Task: estimate the r²SCAN result for triclinic AgCuPdO₂ in P-1, triclinic.
Answer: largest atomic moment 0.58 μB, magnetisation 0.00 T, size of the spin polarisation at Fermi level 0.00 % and lead of parallel spins over the best other order -41 meV per magnetic atom

Q: What does r²SCAN give for orthorhombic TlPd₂TiO₅ in Pmma, orthorhombic?
A: The magnetic moment is 0.00 μB per atom.

Task: estimate the r²SCAN result for cubic MnCuSn in F-43m, cubic.
Answer: formation energy -0.09 eV per atom

Q: What does r²SCAN give for trigonal ZrMnNi₂Ga₂ in P-3m1, trigonal?
A: The density is 7.52 g/cm³, the energy above competing phases is 79 meV/atom, the cohesive energy is 4.43 eV/atom and the states at Fermi level is 0.43 per eV per atom.

Q: What does r²SCAN give for hexagonal AuGeN in P6₃mc, hexagonal?
A: The formation energy is 0.00 eV per atom.

Task: estimate the r²SCAN+rVV10 result for monoclinic Pt₃CTe in Pc, monoclinic.
Answer: theoretical band gap 0.00 eV

Task: estimate the HSE06 result for triclinic Sr₃La₃Al₃Ti₂ReO₁₈ in P-1, triclinic.
Answer: volume 11.4 Å³ per atom

Q: What does r²SCAN give for LiSi2O3N in Pc?
A: The density is 2.66 g/cm³, the energy above competing phases is 88 meV/atom and the cohesive energy is 5.85 eV/atom.

Q: What does a test of r²SCAN+U's magnetic order (no splitting calculated) give for Fe2VO5 in Cmc21 (remark: not an altermagnet)?
A: The mean altermagnetic splitting in HSE06 is 0.000 eV.

Q: What does r²SCAN+U+rVV10 give for monoclinic TiCF₇ in P2₁, monoclinic?
A: The theoretical least direct gap is 4.08 eV.

Task: estimate the r²SCANh result for tetragonal LiAgAl₂S₄ in I-4, tetragonal.
Answer: magnetic moment 0.00 μB per atom

Q: What does HSE06 give for cubic KAu (potassium auride) in Fm-3m, cubic?
A: The theoretical least direct gap is 2.71 eV and the theoretical band gap with spin-orbit coupling is 2.53 eV.

Task: estimate the r²SCAN result for the (40-1) surface of monoclinic As₂Se₃ (arsenic triselenide) in C2/m, monoclinic.
Answer: surface energy 0.10 J/m²

Q: What does r²SCANh give for monoclinic MgAlH₅ in P2₁/c, monoclinic?
A: The formation energy is -0.14 eV per atom.

Q: What does r²SCAN give for triclinic Li₆Sb₂O₇ in P1, triclinic?
A: The shear modulus is 41 GPa and the Young's modulus is 102 GPa.

Task: estimate the r²SCAN+rVV10 result for a trigonal Tl₆Se₂S(2-1-11) slab in P-3, trigonal (remark: perhaps lowered by a distortion).
Answer: surface energy 0.34 J/m²

Q: What does HSE06 give for BaCuGaP2 in Cmc21?
A: The theoretical least direct gap is 0.41 eV and the density is 5.15 g/cm³.

Q: What does r²SCAN give for rhombohedral SrGaSn₅ in R3m, rhombohedral?
A: The magnetic moment is 0.00 μB per atom.

Task: estimate the r²SCAN result for rhombohedral Sr₃WP₄ in R3m, rhombohedral.
Answer: formation energy -0.93 eV per atom

Task: estimate the r²SCAN result for triclinic Tl₂Hg₃PoTe₃ in P-1, triclinic.
Answer: electronic permittivity by r2SCAN 14.43

Q: What does r²SCAN give for orthorhombic MgB₂O₄ (magnesium metaborate) in Pccn, orthorhombic?
A: The shear modulus is 67 GPa and the Young's modulus is 172 GPa.

Task: estimate the r²SCAN+U result for hexagonal FeGaMoO₆ in P-6m2, hexagonal.
Answer: magnetic moment 0.00 μB per atom

Q: What does r²SCAN+U give for monoclinic Fe₃GaO₆ in C2/m, monoclinic?
A: The largest atomic moment is 3.99 μB, the magnetisation is 0.00 T and the lead of parallel spins over the best other order is -109 meV per magnetic atom.

Task: estimate the r²SCAN result for a triclinic LiLu(NO₃)₃Cl(110) slab in P1, triclinic (remark: may be polar).
Answer: surface energy 0.22 J/m²